[DFT-r2SCAN] C at the (10-12)[1-210] symmetric tilt grain boundary in hcp Ru, interstitial, 1.46 solute atoms per nm²: shortest C–Ru interatomic distance = 1.99 Å, C solute Bader net charge = -0.86 e, GB expansion along the plane normal, referenced to the clean GB = 0.07 Å
[r2SCAN+rVV10] polar orthorhombic ZrO2 containing Si on 12.5% of the cation sites in a planar arrangement, adjacent cation planes normal to the a axis being filled in turn, Zr28Si4O64 supercell, zero stress: ε_r^S (static, mean) = 27.3, static relative permittivity ε_r along the long axis a at constant strain = 20.2, static dielectric constant along b at fixed strain = 27.4, polar-axis (c) static dielectric constant, strain-clamped = 34.2
[ωB97X-D3(BJ)] transition state of the gas-phase ligand metathesis of GeCl4 with AlH3 yielding GeHCl3 and AlH2Cl, singlet reaction channel: imaginary frequency magnitude = 137 cm-1, Hirshfeld group charge Q of the atoms originating from the first reactant = 0.15 e
[DFT-r2SCAN] amorphous Ga2O3, Ga atom (bonded to 4 O; 2.54 Å from the defect) at an O vacancy holding two H (charge +2; as one H on metal and a hydroxyl; the missing O was bonded to 3 Ga; nearest metals Ga at 1.8 Å, Ga at 1.9 Å, Ga at 2.4 Å, Ga at 3.1 Å and Ga at 3.5 Å) (remark: not checked against measurements; a learned potential made the glass; without the cell's charged background, about 0.2 eV higher per unit of positive charge; with the core hole its sign may differ): initial-state Ga 1s core-level binding energy shift relative to the Ga average in the defect-free film = 0.61 eV, initial-state gallium 1s core-electron binding energy minus that of the same atom without the defect = 0.27 eV
[DFT-r2SCAN] polar Pca2₁ phase of Hf0.5Zr0.5O2 with 3.12 cat.% Be and compensating vacancies on 1.56% of O sites, biaxially strained (-2%) (001) film, one Zr16Hf15BeO63 special quasi-random supercell, monodomain state, direction 1 the long axis and direction 3 the polar axis, with P measured from fluorite (remark: not checked against measurements): piezoelectric stress constant e31 = -0.84 C/m², piezoelectric stress constant e32 = -1.64 C/m², piezoelectric stress constant e15 = -0.05 C/m², piezoelectric stress constant e24 = 0.81 C/m²
[ωB97M-V/C-PCM//B3LYP-D4] the aqueous cleavage of the Si-O bond of Si(OSiH3)(OH)2-OSiH3 (a cluster model of SiO2) by OH⁻ with N(CH3)4⁺, 3 further explicit waters, etchant at 1 mol/L, its parts already together, associative path (remark: this method missed its lab check): Gibbs free energy of the reactant complex relative to the separated reactants at 25 °C = -33.8 kJ/mol, ΔG‡(TS1) vs. separated reactants (Si–O formation + H transfer, 25 °C) = 22.8 kJ/mol, Gibbs free energy of the intermediate (adduct) relative to the separated reactants at 25 °C = -16.4 kJ/mol, relative free energy of TS2 at 25 °C (Si-O cleavage, separated reactants taken as zero) = 12.9 kJ/mol, Gibbs free energy of the product complex relative to the separated reactants at 25 °C = -32.0 kJ/mol
[rev-vdW-DF2//r2SCAN+rVV10] hydroxylated tetragonal SrTiO3(001), SrO-ended, with 3.3 OH that bridge two Sr and 3.3 lattice OH per nm², etch step HF(g) → F (on 2 Sr) + H (on 1 OH) (HF splitting its H-F bond, starting over Sr and O), 1.21 nm² surface cell (remark: not checked against measurements; the surface is metastable, as it has a lower form): ΔE_rxn (separated reactants → product) = -1.31 eV, reaction energy ΔE for the same dissociation step (most stable product found relative to the isolated reactants, possibly bonded differently than in the equation) = -1.74 eV
[LDA on r2SCAN geometries] ZnS (space group F-43m), slip by 1/6[11-2] on (111), in the glide set, beside an intrinsic fault, as in twinning (remark: not checked against measurements): unstable stacking-fault energy with the perfect crystal as zero, atoms relaxed only normal to the slip plane = 893 mJ/m², generalized stacking fault energy (GSFE) at the end of the slip path, referenced to the perfect crystal, relaxed only normal to the fault plane = 14.9 mJ/m²
[r2SCAN+rVV10 on rescaled r2SCAN geometries] iridium (space group Fm-3m), P–vacancy complex, equilibrium vacancies, 1 bar PH3 + 1 bar H2, compound formation excluded (remark: not checked against measurements): log₁₀ solubility of P (P/host atomic ratio) at 100 °C = -11.7, log₁₀ solubility of P (P/host atomic ratio) at 400 °C = -5.4, log₁₀ solubility of P (P/host atomic ratio) at 800 °C = -2.3
[ωB97X-D3(BJ)] gas-phase protolysis Ir(EtCp)(cod) + HCl → Ir(cod)Cl + EtCpH, EtCpH: 1-ethylcyclopentadiene, cod: 1,5-cyclooctadiene: length of the reacting Ir–C bond in the first reactant = 2.21 Å, Mayer bond order of the first reactant's reacting iridium–carbon bond = 1.95, q(Ir) (Hirshfeld, reactant 1) = 0.19 e, bond distance d(H–Cl) (reactant 2, reacting bond) = 1.28 Å, Mayer bond index for the H-Cl bond that reacts in the second reactant = 0.99
[DFT-PBEsol] Ba-doped antipolar orthorhombic Pbca ZrO2 with 3.12% Ba on the cation sites and 1.56% charge-compensating O vacancies on the O sites, on a (111) polar-phase template at +2% epitaxial strain, in its own energetically favored orientation, one Zr31BaO63 quasirandom configuration (remark: not checked against measurements): relative energy with respect to the ferroelectric Pca2_1 film = -0.2 meV per formula unit
[ωB97M-V//ωB97X-D3(BJ)] the gas-phase dissociation C2H5Cl⁺ → C2H5⁺ + Cl, parent molecule: chloroethane (remark: not checked against measurements): dissociation energy at 0 K = 0.79 eV